Calculated properties

When SiSn (Pnnm) is calculated with DFT-PBEsol, the heat of formation is 0.11 eV/atom.

When a La_Y center in Y2PtCu4Ga3 (P-4m2, #115) (sublattice concentration 1/8) is calculated with DFT-HSE06, the mean density of states in a window of roughly ±0.4 eV centred on EF is 0.420 states/eV per atom.

When a neutral La-on-Pd antisite in LaPdZnGe2 (I-4m2) (25-atom cell) is calculated with DFT-HSE06 (remark: doubtful: the average over energy may be far from the value at the Fermi level itself, and can even change the other way), the mean density of states in a window of roughly ±0.4 eV centred on EF is 0.255 states/eV per atom.

We ran PBEsol+SOC on HoAu2Si2 (I4/mmm) and found that its net spin moment is 0.68 μ_B/atom.

When a Bi_S center (site 1 of 6) in MgCd2S3 (P3m1, #156) (sublattice concentration 1/18) is calculated with DFT-r2SCAN, the cell parameter a is 4.147 Å, the unit cell dimension c is 20.29 Å, the mean distance between the dopant and its 4 nearest neighbours is 2.854 Å and the change in average atomic volume is 2.619 %.

We ran HISS on the (010) surface of BaIn4Sb2 (C2/m) (12.7 Å film) and found that its vacuum work function is 3.92 eV.

When Mg3Y3AuCu2 (P-62m, #189) is calculated with DFT (LDA) (remark: doubtful: it includes the strain energy of another functional's geometry), the heat of formation is -0.35 eV/atom.

When a Sn_Zr center in Zr3Ag3S8 (R-3m, #166) (sublattice concentration 1/6) is calculated with DFT-r2SCAN, the cell parameter a is 7.576 Å, the unit cell dimension c is 18.87 Å, the mean distance between the dopant and its 6 nearest neighbours is 2.592 Å and the change in average atomic volume is 0.453 %.

We ran DFT-HSE06 on Sc3Hf (Pmmn) and found that its heat of formation is 0.02 eV/atom.

When a (100) film of Ca4Sb2N (about 10 Å thick (on the ordered crystal's own axes), with Sr for the outermost Ca) is calculated with DFT-PBEsol, the computed electronic band gap is 0.00 eV.

When Ta6C5N (Amm2, #38) is calculated with DFT-r2SCAN, the average distance between C and its 5 nearest neighbours is 2.187 Å.

When Rb4BeP2 (R-3m, #166) is calculated with PET-MAD-S 1.6 (machine-learned potential), the heat of formation is -0.48 eV/atom.

We ran DFT-PBEsol on Pt3AuZn2(110) (P4/mmm, #123) (film thickness 4.0 Å) and found that its surface energy per unit area is 1.77 J/m^2.

We ran PET-MAD-S 1.6 (machine-learned potential) on Mg5Se4Te (I-4m2) and found that its softest optical mode frequency at q = 0 (negative if unstable) is 49.07 cm-1.

When Ag2CuPS4(100) (I-4, #82) (film thickness 8.3 Å) is calculated with DFT-PBEsol, the surface energy per unit area is 0.45 J/m^2.

When ZrFeNi2Pd2 (Imm2, #44) is calculated with DFT-r2SCAN (remark: doubtful: the cell and its end members may not have kept one structure), the excess enthalpy over a mechanical mixture of F-43m ZrFeNi4 and F-43m ZrFePd4 is -7.497 meV per atom.

We ran r2SCAN+rVV10 on a V_Se[0] center (site 3 of 4) in ZrPtSe2Te2 (P3m1, #156) (supercell size: 36 atoms) and found that its average outward relaxation of the first-neighbor shell around the defect is 0.371 Å and its largest atomic shift in the host crystal is 0.399 Å.

When NiSbTe(001) (P213, #198) (film thickness 9.4 Å) is calculated with PBEsol+DMFT, the computed electronic band gap is 0.00 eV.

We ran r2SCAN+D3(BJ)-ATM on a Li_Mg center in cubic magnesium peroxide (sublattice concentration 1/16) and found that its substitution energy is 3.65 eV.

We ran DFT-HSE06 on MgIn4Ga4(001) (I4/mmm, #139) (film thickness 9.4 Å) (remark: doubtful: it includes the strain energy of another functional's geometry) and found that its surface energy per unit area is 0.37 J/m^2.

We ran DFT-r2SCAN on a Si_O center (site 3 of 3) in SrTa4O11 (P6322, #182) (sublattice concentration 1/22) and found that its substitution energy is 8.47 eV.

We ran LAK on AlGa3S4I4 (Cm, #8) (remark: doubtful: it includes the strain energy of another functional's geometry) and found that its heat of formation is -0.92 eV/atom.

When MgCd2HgTe4(11-20) (P3m1, #156) (film thickness 4.6 Å) is calculated with DFT-r2SCAN, the surface energy per unit area is 0.21 J/m^2.

When HgP2(11-20) (Cm, #8) (film thickness 10.0 Å) is calculated with DFT-HSE06 (remark: doubtful: it includes the strain energy of another functional's geometry), the surface energy per unit area is 0.39 J/m^2.

We ran PET-OMAD-S (machine-learned potential) on a Cu_i[0] center in Cu6SnO8 (Fm-3m, #225) (30-atom supercell, elemental reference states) and found that its energy of formation is 2.06 eV.

We ran MS0 on MgYAu2(110) (P4/mmm, #123) (film thickness 4.8 Å) (remark: doubtful) and found that its mean density of states in a window of roughly ±0.2 eV centred on EF is 0.747 states/eV per atom.

We ran DD-PBE0 on a neutral Ga vacancy (site 1 of 2) in CrGa2AlO6 (R3) (40-atom cell) (remark: doubtful) and found that its computed width of the largest electronic gap close to EF is 2.531 eV.

We ran DFT-PBEsol on the (010) surface of LaO2 (Amm2) (5.6 Å film) and found that its EA is 2.53 eV.

We ran EV93 on the (110) surface of RhNiCuGa (F-43m) (6.1 Å film) and found that its vacuum work function is 4.24 eV.

We ran optB88-vdW on YAuAgAl(110) (F-43m, #216) (film thickness 7.1 Å) and found that its computed electronic band gap is 0.00 eV.

When a H_i[0] center in indium bismuthide (InBi) (I4/m, #87) (indium-rich, 24 atoms/cell) is calculated with DFT-HSE06 (remark: doubtful: it includes the strain energy of another functional's geometry), the energy of formation is 0.66 eV.

When Fe3PtPd2(110) (Pmmm, #47) (film thickness 4.3 Å) is calculated with DFT-r2SCAN (remark: doubtful), the electron spin polarization in an energy window around EF is -52.03 %.